First-principles data

Crystal; Method; Remark; Formation energy w.r.t. H₂O(g) + CH₄(g) + HF(g) + H₂(g) [eV]
CF2C(O)CC(CF3)O adsorbed on Al/Cu-terminated η2-CuAl(001) (axes b < c < a); r2SCAN+rVV10//rev-vdW-DF2; the same calculation in rev-vdW-DF2 missed its lab check; 8.37